Calculated properties

r²SCAN predicts that a (100)-oriented surface of IrPt intermetallic (P4/nmm, No. 129) (6.8 Å thin film) has a mean density of states in a window of roughly ±0.2 eV centred on EF of 1.403 states/eV per atom.
HSE12s gives a (100) film of Zr2ZnAl (about 11 Å thick ({110} on the underlying tetragonal axes)) a mean density of states in a window of roughly ±0.2 eV centred on EF of 0.800 states/eV per atom.
HSE predicts that a (110)-oriented surface of ZnAl intermetallic (P4/mmm, No. 123) (9.9 Å thin film) has a mean density of states in a window of roughly ±0.2 eV centred on EF of 0.325 states/eV per atom.
AM05 predicts that the (11-20) surface of MgSc2Au4In (R-3m) (11.7 Å film) has a mean density of states in a window of roughly ±0.2 eV centred on EF of 0.540 states/eV per atom.